[r2SCAN+U+rVV10] CrO3 (space group Ama2, No. 40): E_form = -1.45 eV/atom [measured: formation enthalpy -578 kJ/mol (298 K)]
[HSEsol] TlAl2TeBr5 (space group Pm): E_form = -1.06 eV/atom
[r2SCAN+U] F6Mn2Rb (space group Imma, No. 74): E_form = -2.94 eV/atom
[r2SCAN+U] MnScO3 (space group P63cm): E_form = -3.00 eV/atom
[r2SCANh] Cd2MgO6W (space group R3, No. 146): E_form = -2.06 eV/atom
[r2SCAN+U] CrSbO3 (space group R-3): E_form = -1.94 eV/atom
[PBE] Na2SeO4 (space group Fddd): E_form = -1.36 eV/atom [measured: formation enthalpy -254 kcal/mol, or -1.574 eV/atom (291 K)]
[r2SCAN+D4] I2N2NbY (space group P21/m, No. 11): E_form = -1.43 eV/atom